DFT results

formula & symmetry & functional & electronic density of states near the Fermi level (within about 0.4 eV) [states/eV per atom] & directionally averaged bare plasma frequency [eV] & basal-plane Drude plasma energy ħω_p [eV] & c-axis Drude plasma frequency [eV] & product of resistivity and electron mean free path, averaged over directions [10⁻¹⁶ Ω m²] & product of resistivity and electron mean free path in the ab plane [10⁻¹⁶ Ω m²] \\
\hline
ScZn2 & Cmmm, orthorhombic & PBEsol & 0.687 & 5.678 & 4.947 & 6.913 & 8.906 & 11.28 \\